DFT results

With HSE, we obtain for the (001) surface of YAu3Ga2 (C2/m) (12.7 Å film) an E_vac − E_F of 3.9 eV.
With EAM (force field), we obtain for Pt₄Ni₃Co (I4/mmm, #139) a transverse acoustic velocity v_T in polycrystalline form of 1.882 km s⁻¹ and a θ_D from elastic constants of 271.1 K.
With r²SCAN+rVV10, we obtain for a manganese-for-tantalum substitution (Mn_Ta) (site 1 of 2) in 6R-tantalum disulphide (substituted fraction x = 1/8) an a of 3.365 Å and a mean dopant-site bond length (CN = 6) of 2.429 Å.
Calculations on AuNiNb₆ (Pm3̄, #200) with HSE yield a mean density of states in a window of roughly ±0.4 eV centred on E_F of 0.947 states/eV per atom.
With GGA-PBEsol, we obtain for a silicon-for-germanium substitution (Si_Ge) (site 2 of 3) in Sn₂Ge₃ (C2/m, #12) (substituted fraction x = 1/18) a mean density of states in a window of roughly ±0.4 eV centred on E_F of 0.132 states/eV per atom.
With GGA-PBEsol, we obtain for the (11-20) surface of Mn4AlC2As (P-6m2) (7.3 Å film) an E_vac − E_F of 4.5 eV.
Calculations on Ir₁₀NbZr (C2/m, #12) with PBEsol+DMFT yield a largest paramagnetic-state d-shell local moment at long times of 0.000 Bohr magnetons, a largest instantaneous d-shell magnetic moment of 1.687 Bohr magnetons and a quasiparticle mass enhancement of 1.003.
With LDA (VWN), we obtain for a magnesium-for-platinum substitution (Mg_Pt) in sudovikovite (platinum(IV) selenide) (16.7% Mg doping) a mean density of states in a window of roughly ±0.4 eV centred on E_F of 0.320 states/eV per atom.
With r²SCAN, we obtain for IrSrSi₃ (Fmm2, #42) a theoretical bandgap energy of 0.0 eV.
Calculations on Nb2Pd2Pt (Cmcm) with GGA-PBEsol yield an atomic volume of 16 A^3/atom.
Calculations on FeRu₂HfC (P4/mmm, #123) with GGA-PBEsol yield a mean density of states in a window of roughly ±0.4 eV centred on E_F of 0.510 states/eV per atom.
Calculations on MoTa₇ (I4/mmm, #139) with GGA-PBEsol (remark: without LO-TO splitting) yield a highest-frequency Γ mode without LO–TO splitting of 196 cm⁻¹.